DFT results

| Crystal | Symmetry | System | Method | Remark | Result |
|---|---|---|---|---|---|
| Au | Fm-3m | free-standing 1.19 nm thick (111) film, 5 atomic layers, with 6.8 F atoms/nm² adsorbed in an ordered layer on the top face, 300 K, current along [1-21] | RPBE on rescaled r2SCAN geometries | not checked against measurements | ballistic-limit G/W 11.2 G₀/nm; ballistic conductance per unit cross-sectional area 0.719 ×10¹⁵ S/m²; conductance per unit cross section relative to bulk in the ballistic limit 0.860; (σ/τ)/(σ/τ)_bulk at equal constant τ 0.720; ballistic conductance normalised by that of the bare film for the same transport direction 0.863 |
| Al3Zr | I4/mmm | free-standing 1.08 nm thick (001) film, D023 structure, 7 atomic layers, both faces Al-terminated and cut 2.14 Å above the next Al/Zr layer, 300 K, current along [010] | PBEsol on rescaled r2SCAN geometries | not checked against measurements | width-normalised ballistic conductance for a chemical potential shift of -0.2 eV 8.21 G₀/nm; width-normalised ballistic conductance for a chemical potential shift of -0.1 eV 8.53 G₀/nm; width-normalised ballistic conductance for a chemical potential shift of +0.1 eV 7.12 G₀/nm; width-normalised ballistic conductance for a chemical potential shift of +0.2 eV 7.27 G₀/nm |
| hexagonal Al3 Ir1 | P6_3/mmc | unsupported (10-10) film with a thickness of 0.83 nm, made, 7 atomic layers thick, Al-terminated top and bottom, current in the [0001] direction at 300 K | PBEsol + non-self-consistent spin-orbit coupling on rescaled r2SCAN geometries | not checked against measurements | ballistic-limit G/W 1.57 G₀/nm; ballistic conductance per unit cross-sectional area 0.146 ×10¹⁵ S/m²; conductance per unit cross section relative to bulk in the ballistic limit 0.387; (σ/τ)/(σ/τ)_bulk at equal constant τ 0.239 |
| trigonal Al3 Pd2 | P-3m1 | unsupported (0001) film with a thickness of 1.03 nm, made, atomic layers: 10, termination: Al on Pd (both faces), unrelaxed first interlayer spacing: 1.02 Å, temperature: 300 K, current direction: [11-20] | PBEsol on rescaled r2SCAN geometries | not checked against measurements | width-normalised ballistic conductance for a chemical potential shift of -0.2 eV 7.87 G₀/nm; width-normalised ballistic conductance for a chemical potential shift of -0.1 eV 6.93 G₀/nm; width-normalised ballistic conductance for a chemical potential shift of +0.1 eV 6.99 G₀/nm; width-normalised ballistic conductance for a chemical potential shift of +0.2 eV 7.01 G₀/nm |
| cubic gold dialuminide | Fm-3m | unsupported (110) film with a thickness of 0.85 nm, made, 4-monolayer film, J ∥ [001], 300 K | RPBE on rescaled r2SCAN geometries | not checked against measurements | width-normalised ballistic conductance for a chemical potential shift of -0.2 eV 8.50 G₀/nm; width-normalised ballistic conductance for a chemical potential shift of -0.1 eV 8.30 G₀/nm; width-normalised ballistic conductance for a chemical potential shift of +0.1 eV 8.30 G₀/nm; width-normalised ballistic conductance for a chemical potential shift of +0.2 eV 7.79 G₀/nm |
| HfSi2 | Cmcm | free-standing 3.16 nm thick (010) film, 21 atomic layers, both faces Si-terminated and cut 2.10 Å above the next Hf layer, 300 K, current along [100] | PBEsol on rescaled r2SCAN geometries | not checked against measurements | width-normalised ballistic conductance for a chemical potential shift of -0.2 eV 15.8 G₀/nm; width-normalised ballistic conductance for a chemical potential shift of -0.1 eV 15.4 G₀/nm; width-normalised ballistic conductance for a chemical potential shift of +0.1 eV 14.7 G₀/nm; width-normalised ballistic conductance for a chemical potential shift of +0.2 eV 17.2 G₀/nm |
| cubic cobalt metal | Fm-3m | unsupported (110) film with a thickness of 1.84 nm, made, 15-monolayer film, J ∥ [001], 300 K | RPBE on rescaled PBEsol geometries | not checked against measurements; a lower magnetic state may have been missed | width-normalised ballistic conductance for a chemical potential shift of -0.2 eV 28.5 G₀/nm; width-normalised ballistic conductance for a chemical potential shift of -0.1 eV 30.1 G₀/nm; width-normalised ballistic conductance for a chemical potential shift of +0.1 eV 32.9 G₀/nm; width-normalised ballistic conductance for a chemical potential shift of +0.2 eV 33.0 G₀/nm |
| tetragonal tantalum monoarsenide | I4_1md | unsupported (001) film with a thickness of 1.17 nm, made, asymmetric slab of 8 atomic layers, ordered N adlayer (8.4 atoms/nm²) on the Ta-terminated top surface, 300 K, transport along the lower-conductivity in-plane <100> direction | PBEsol + non-self-consistent spin-orbit coupling on rescaled r2SCAN geometries | not checked against measurements | ballistic-limit G/W 5.12 G₀/nm; ballistic conductance per unit cross-sectional area 0.340 ×10¹⁵ S/m²; conductance per unit cross section relative to bulk in the ballistic limit 10.3; (σ/τ)/(σ/τ)_bulk at equal constant τ 8.93 |